r2SCAN run on CuAu-I ordered As2GaIn, complex of S substituting for As and the H interstitial, In and Ga in alternate (001) planes (the real alloy is mostly random), charge 0, Cs symmetry, local vibrational mode: the highest of 5, mainly a stretch of Ga-H (remark: the neighbours' giving way would lower it by roughly 1%) finished: single-mode anharmonic fundamental ν01 = 1632 cm⁻¹, anharmonic v = 0 → 2 transition wavenumber = 3198 cm⁻¹, anharmonic fundamental wavenumber with deuterium substituted for hydrogen = 1174 cm⁻¹, anharmonicity-corrected H/D isotopic wavenumber ratio = 1.390, (ν_anh − ν_harm)/ν_harm = -4.0 %
r2SCAN run on ZB gallium(III) arsenide, complex of O substituting for As and the H interstitial, charge 0, C3v symmetry, local vibrational mode: the highest of 4, mainly a stretch of Ga-H (remark: the cell may be too small) finished: single-mode anharmonic fundamental ν01 = 2026 cm⁻¹, anharmonic v = 0 → 2 transition wavenumber = 3985 cm⁻¹, anharmonic fundamental wavenumber with deuterium substituted for hydrogen = 1455 cm⁻¹, anharmonicity-corrected H/D isotopic wavenumber ratio = 1.393, (ν_anh − ν_harm)/ν_harm = -3.0 %
r2SCAN run on wurtzite AlN (space group P63mc), vacancy of Al next to interstitial H, charge -1, C1 but nearly Cs symmetry, local vibrational mode: the highest of 3, mainly a stretch of N-H finished: single-mode anharmonic fundamental ν01 = 3103 cm⁻¹, anharmonic v = 0 → 2 transition wavenumber = 6032 cm⁻¹, anharmonic fundamental wavenumber with deuterium substituted for hydrogen = 2299 cm⁻¹, anharmonicity-corrected H/D isotopic wavenumber ratio = 1.350, (ν_anh − ν_harm)/ν_harm = -5.2 %